Simulation summary

compound & symmetry & functional & remark & result \\
\hline
KAg$_2$SbS$_4$ & No. 121 & HSE06 + SOC & - & Seebeck coefficient at zero doping and T = 600 K -398 μV K⁻¹; Seebeck coefficient at zero doping and T = 900 K -271 μV K⁻¹ \\
IrN$_2$ (iridium pernitride) & No. 14 & HSE06 + SOC & - & Seebeck coefficient at zero doping and T = 600 K 518 μV K⁻¹; Seebeck coefficient at zero doping and T = 900 K 373 μV K⁻¹ \\
In$_2$Se$_3$ (diindium triselenide) & No. 164 & HSE06 + SOC & - & Seebeck coefficient at zero doping and T = 600 K -245 μV K⁻¹; Seebeck coefficient at zero doping and T = 900 K -178 μV K⁻¹ \\
PtOF$_2$ & No. 29 & r2SCAN + SOC & The undoped crystal's own electrons and holes change the coefficient by 10 μV/K or more up to 10¹⁸ per cm³ at 600 K and up to 10²⁰ at 900 K, and the second set's often at heavier doping and lower temperature too. Those values, of which some even have their sign reversed, hang on the gap, and on giving electrons and holes the same relaxation time. r2SCAN usually makes a gap too narrow. HSE06 gives these bands a gap of 2.24 eV; The holes are so heavy that they may hop rather than move in bands, which the calculation assumes & Seebeck coefficient along a at zero doping and T = 600 K -503 μV K⁻¹; Seebeck coefficient along a at zero doping and T = 900 K -389 μV K⁻¹; thermopower S (undoped, b direction, 600 K) -652 μV K⁻¹; thermopower S (undoped, b direction, 900 K) -429 μV K⁻¹; intrinsic c-axis thermopower at 600 K -360 μV K⁻¹; intrinsic c-axis thermopower at 900 K -339 μV K⁻¹ \\
SrZrN$_2$ & No. 166 & HSE06 + SOC & - & Seebeck coefficient along a at zero doping and T = 600 K -239 μV K⁻¹; Seebeck coefficient along a at zero doping and T = 900 K -207 μV K⁻¹; intrinsic c-axis thermopower at 600 K -676 μV K⁻¹; intrinsic c-axis thermopower at 900 K -474 μV K⁻¹ \\
CdInSbTe & No. 160 & HSE06 + SOC & - & Seebeck coefficient along a at zero doping and T = 300 K -517 μV K⁻¹; Seebeck coefficient along a at zero doping and T = 600 K -317 μV K⁻¹; Seebeck coefficient along a at zero doping and T = 900 K -222 μV K⁻¹; intrinsic c-axis thermopower at 300 K -866 μV K⁻¹; intrinsic c-axis thermopower at 600 K -412 μV K⁻¹; intrinsic c-axis thermopower at 900 K -260 μV K⁻¹ \\
Ca$_4$NiO$_6$ & No. 167 & r2SCAN+U + SOC & The holes are so heavy that they may hop rather than move in bands, which the calculation assumes & Seebeck coefficient at zero doping and T = 900 K -642 μV K⁻¹ \\
Bi$_4$GeS$_7$ & No. 8 & r2SCAN + SOC & The undoped crystal's own electrons and holes change the coefficient by 10 μV/K or more up to 10¹⁹ per cm³ at 600 K and up to 10²⁰ at 900 K, and the second set's often at heavier doping and lower temperature too. Those values, of which some even have their sign reversed, hang on the gap, and on giving electrons and holes the same relaxation time. r2SCAN usually makes a gap too narrow. HSE06 gives these bands a gap of 0.56 eV & intrinsic Seebeck coefficient along the least conductive principal axis at 300 K 46 μV K⁻¹; intrinsic Seebeck coefficient along the least conductive principal axis at 600 K 136 μV K⁻¹; intrinsic Seebeck coefficient along the least conductive principal axis at 900 K 140 μV K⁻¹ \\
Ag$_2$HgGeTe$_2$Se$_2$ & No. 5 & r2SCAN + SOC & The undoped crystal's own electrons and holes change the coefficient by 10 μV/K or more up to 10¹⁸ per cm³ at 300 K, up to 10¹⁹ at 600 K and up to 10²⁰ at 900 K, and the second set's often at heavier doping and lower temperature too. Those values, of which some even have their sign reversed, hang on the gap, and on giving electrons and holes the same relaxation time. r2SCAN usually makes a gap too narrow. HSE06 gives these bands a gap of 0.46 eV & intrinsic Seebeck coefficient along the least conductive principal axis at 300 K -240 μV K⁻¹; intrinsic Seebeck coefficient along the least conductive principal axis at 600 K -171 μV K⁻¹; intrinsic Seebeck coefficient along the least conductive principal axis at 900 K -166 μV K⁻¹ \\
In$_4$Se$_3$ (tetraindium triselenide) & No. 58 & HSE06 + SOC & - & Seebeck coefficient at zero doping and T = 300 K -241 μV K⁻¹; Seebeck coefficient at zero doping and T = 600 K -163 μV K⁻¹; Seebeck coefficient at zero doping and T = 900 K -188 μV K⁻¹ \\
ordered In$_{0.5}$Ga$_{0.5}$S & No. 140 & HSE06 + SOC & - & Seebeck coefficient at zero doping and T = 300 K -44 μV K⁻¹; Seebeck coefficient at zero doping and T = 600 K -20 μV K⁻¹; Seebeck coefficient at zero doping and T = 900 K -15 μV K⁻¹ \\
ordered ZnSnSb$_{1.5}$As$_{0.5}$ & No. 5 & HSE06 + SOC & - & Seebeck coefficient at zero doping and T = 300 K -377 μV K⁻¹; Seebeck coefficient at zero doping and T = 600 K -198 μV K⁻¹; Seebeck coefficient at zero doping and T = 900 K -137 μV K⁻¹ \\
Sr$_3$Ca$_3$As$_4$P$_2$ & No. 189 & HSE06 + SOC & - & Seebeck coefficient along a at zero doping and T = 300 K 518 μV K⁻¹; Seebeck coefficient along a at zero doping and T = 600 K 358 μV K⁻¹; Seebeck coefficient along a at zero doping and T = 900 K 321 μV K⁻¹; intrinsic c-axis thermopower at 300 K -813 μV K⁻¹; intrinsic c-axis thermopower at 600 K -503 μV K⁻¹; intrinsic c-axis thermopower at 900 K -396 μV K⁻¹ \\
ordered CuIn$_{0.5}$Ga$_{0.5}$TeSe & No. 5 & r2SCAN + SOC & The undoped crystal's own electrons and holes change the coefficient by 10 μV/K or more up to 10¹⁹ per cm³ at 600 K and up to 10¹⁹ at 900 K, and the second set's often at heavier doping and lower temperature too. Those values, of which some even have their sign reversed, hang on the gap, and on giving electrons and holes the same relaxation time. r2SCAN usually makes a gap too narrow. HSE06 gives these bands a gap of 0.84 eV & intrinsic Seebeck coefficient along the least conductive principal axis at 300 K -368 μV K⁻¹; intrinsic Seebeck coefficient along the least conductive principal axis at 600 K -182 μV K⁻¹; intrinsic Seebeck coefficient along the least conductive principal axis at 900 K -128 μV K⁻¹ \\
cubic barium disilicide & - & HSE06 + SOC & - & Seebeck coefficient at zero doping and T = 300 K 330 μV K⁻¹; Seebeck coefficient at zero doping and T = 600 K 208 μV K⁻¹; Seebeck coefficient at zero doping and T = 900 K 154 μV K⁻¹ \\
Sr$_2$ScTaS$_6$ & No. 14 & r2SCAN + SOC & The undoped crystal's own electrons and holes change the coefficient by 10 μV/K or more up to 10¹⁸ per cm³ at 900 K, and the second set's often at heavier doping and lower temperature too. Those values hang on the gap, and on giving electrons and holes the same relaxation time. r2SCAN usually makes a gap too narrow. HSE06 gives these bands a gap of 1.62 eV & intrinsic Seebeck coefficient along the direction of highest electrical conductivity at 600 K -471 μV K⁻¹; intrinsic Seebeck coefficient along the direction of highest electrical conductivity at 900 K -486 μV K⁻¹; S (undoped, second-best conducting axis, 600 K) -392 μV K⁻¹; S (undoped, second-best conducting axis, 900 K) -438 μV K⁻¹; intrinsic Seebeck coefficient along the least conductive principal axis at 600 K -166 μV K⁻¹; intrinsic Seebeck coefficient along the least conductive principal axis at 900 K -300 μV K⁻¹ \\
BiRuTe & No. 14 & r2SCAN + SOC & The undoped crystal's own electrons and holes change the coefficient by 10 μV/K or more up to 10¹⁹ per cm³ at 600 K and up to 10²⁰ at 900 K, and the second set's often at heavier doping and lower temperature too. Those values, of which some even have their sign reversed, hang on the gap, and on giving electrons and holes the same relaxation time. r2SCAN usually makes a gap too narrow. HSE06 gives these bands a gap of 0.76 eV & intrinsic Seebeck coefficient along the least conductive principal axis at 300 K 290 μV K⁻¹; intrinsic Seebeck coefficient along the least conductive principal axis at 600 K 147 μV K⁻¹; intrinsic Seebeck coefficient along the least conductive principal axis at 900 K 57 μV K⁻¹ \\
Ca$_3$Al$_2$Si$_2$ & No. 71 & HSE06 + SOC & - & Seebeck coefficient at zero doping and T = 300 K 0 μV K⁻¹; Seebeck coefficient at zero doping and T = 600 K -1 μV K⁻¹; Seebeck coefficient at zero doping and T = 900 K -2 μV K⁻¹ \\
AgAlSnTe$_4$ & No. 82 & r2SCAN + SOC & The undoped crystal's own electrons and holes change the coefficient by 10 μV/K or more up to 10¹⁹ per cm³ at 900 K, and the second set's often at heavier doping and lower temperature too. Those values hang on the gap, and on giving electrons and holes the same relaxation time. r2SCAN usually makes a gap too narrow. HSE06 gives these bands a gap of 0.96 eV & Seebeck coefficient along a at zero doping and T = 300 K 313 μV K⁻¹; Seebeck coefficient along a at zero doping and T = 600 K 61 μV K⁻¹; Seebeck coefficient along a at zero doping and T = 900 K 12 μV K⁻¹; intrinsic c-axis thermopower at 300 K -374 μV K⁻¹; intrinsic c-axis thermopower at 600 K -239 μV K⁻¹; intrinsic c-axis thermopower at 900 K -167 μV K⁻¹ \\
Ag$_2$ZrTe$_3$ & No. 12 & r2SCAN + SOC & The undoped crystal's own electrons and holes change the coefficient by 10 μV/K or more up to 10¹⁹ per cm³ at 600 K and up to 10²⁰ at 900 K, and the second set's often at heavier doping and lower temperature too. Those values hang on the gap, and on giving electrons and holes the same relaxation time. r2SCAN usually makes a gap too narrow. HSE06 gives these bands a gap of 0.77 eV & Seebeck coefficient at zero doping and T = 300 K 202 μV K⁻¹; Seebeck coefficient at zero doping and T = 600 K 69 μV K⁻¹; Seebeck coefficient at zero doping and T = 900 K 47 μV K⁻¹ \\
Ba2SiTe4 & P21/m & HSE06 + SOC & - & Seebeck coefficient at zero doping and T = 900 K 154 μV K⁻¹ \\
chalcopyrite cadmium tin arsenide & - & HSE06 + SOC & - & Seebeck coefficient at zero doping and T = 300 K -350 μV K⁻¹; Seebeck coefficient at zero doping and T = 600 K -181 μV K⁻¹; Seebeck coefficient at zero doping and T = 900 K -125 μV K⁻¹ \\
primitive-mixed CuAu copper zinc tin sulfide & - & HSE06 + SOC & - & Seebeck coefficient at zero doping and T = 600 K -385 μV K⁻¹; Seebeck coefficient at zero doping and T = 900 K -254 μV K⁻¹ \\
In3GaN4 & Cm & r2SCAN + SOC & The undoped crystal's own electrons and holes change the coefficient by 10 μV/K or more up to 10¹⁹ per cm³ at 600 K and up to 10²⁰ at 900 K, and the second set's often at heavier doping and lower temperature too. Those values, of which some even have their sign reversed, hang on the gap, and on giving electrons and holes the same relaxation time. r2SCAN usually makes a gap too narrow. HSE06 gives these bands a gap of 1.02 eV & Seebeck coefficient at zero doping and T = 300 K -470 μV K⁻¹; Seebeck coefficient at zero doping and T = 600 K -232 μV K⁻¹; Seebeck coefficient at zero doping and T = 900 K -160 μV K⁻¹ \\